First-principles data

Within PBE+D3(BJ), a 2D sheet of Ga1 In1 S2 (at the lattice parameters of InGaSe<sub>2</sub>) is found to have a calculated VBM–CBM gap of 1.20 eV.